Computed values

[r2SCAN with semicore states] amorphous InGaZnO4 of low density (4.75 g/cm³), In atom (bonded to 5 O at 2.10 to 2.18 Å), defect-free, quenched sample 6 (remark: such values missed their lab check, which had only other elements; a learned potential made the glass): quadrupole coupling C_Q of ¹¹⁵In = 271 MHz